Computed values

[PBEsol] tetragonal Co2 Hf1 Sn1 (P4/mmm): average DOS within approximately ±0.4 eV of the Fermi level = 0.811 states/eV per atom, spin polarization near the Fermi level = -7.24 %, highest spin moment of any atom = 0.535 Bohr magnetons, E_MAE (easy axis > 0) = 0.059 meV per atom, magneto-crystalline anisotropy energy (MAE) per volume (positive values favour an easy axis) = 0.637 MJ/m³, orbital magnetic moment of the most magnetic element = 0.039 Bohr magnetons
[BEEF-vdW] tetragonal B2 La2 N2 Pd1 Rh1 (P4̄m2): average DOS within approximately ±0.4 eV of the Fermi level = 0.335 states/eV per atom
[r²SCAN] monoclinic Mn1 Ni1 Pd6 S8 (P2/m), +1% uniaxial strain along [100]: average DOS within approximately ±0.4 eV of the Fermi level = 0.255 states/eV per atom, spin polarization near the Fermi level = 2.58 %, highest spin moment of any atom = 3.980 Bohr magnetons, energy difference ΔE with respect to the unstrained lattice = 0.489 meV per atom, applied uniaxial stress (σ > 0 for tension) = 0.959 GPa
[PBEsol] tetragonal platinum monoxide (PtO) (P4₂/m): average DOS within approximately ±0.4 eV of the Fermi level = 0.365 states/eV per atom
[rev-vdW-DF2] hexagonal Mo1 Se8 Ta2 W1 (P6̄m2), +1.6% uniaxial strain along [11-20]: average DOS within approximately ±0.4 eV of the Fermi level = 0.383 states/eV per atom, energy difference ΔE with respect to the unstrained lattice = 2.395 meV per atom, applied uniaxial stress (σ > 0 for tension) = 2.292 GPa
[rev-vdW-DF2] hexagonal S8 Ti7 Zr1 (P6̄m2) (remark: doubtful: the average over energy may be far from the value at the Fermi level itself, and can even change the other way): average DOS within approximately ±0.4 eV of the Fermi level = 0.347 states/eV per atom
[HSE06] ZrMo2SnSe8 (P2/m): average DOS within approximately ±0.4 eV of the Fermi level = 0.210 states/eV per atom
[PBEsol] Zr2TiCo3Cu6 (Cmmm): average DOS within approximately ±0.4 eV of the Fermi level = 0.382 states/eV per atom, ΔE relative to the Fmmm configuration = 0.973 meV per atom